DFT-PBE gives the (001) monoclinic Co<sub>5</sub>Ru surface [P2/m, #10] (12.4 Å film) a mean distance to the nearest neighbour of 2.477 Å, a distance between the film's outermost nuclei of 10.35 Å and a shortest distance between two atoms of 2.452 Å.
DFT-PBE gives the (100) orthorhombic Cd<sub>4</sub>HgTe<sub>5</sub> surface [Imm2, #44] (4.7 Å film) a mean distance to the nearest neighbour of 2.790 Å, a distance between the film's outermost nuclei of 2.906 Å and a shortest distance between two atoms of 2.789 Å.
DFT-PBE predicts that the (11-20) surface of InAlPAs [P3m1] (10.3 Å film) has a mean distance to the nearest neighbour of 2.455 Å, a distance between the film's outermost nuclei of 9.084 Å and a shortest distance between two atoms of 2.336 Å.
DFT-PBEsol gives the (010) monoclinic Al<sub>5</sub>Fe<sub>2</sub>Ni<sub>3</sub> surface [C2/m, #12] (7.9 Å film) (remark: doubtful) a mean distance to the nearest neighbour of 2.424 Å, a distance between the film's outermost nuclei of 6.228 Å and a shortest distance between two atoms of 2.389 Å.